{"compound": "BeZnHgTe₃", "space_group": "Cc, monoclinic", "method": "GGA-PBEsol", "softest optical mode frequency at q = 0 (negative if unstable) [cm-1]": 31.72}
{"compound": "Mg₂Ni₄AsP₃", "space_group": "Amm2, orthorhombic", "method": "PET-OMat-S (machine-learned potential)", "E_form [eV per atom]": -0.48}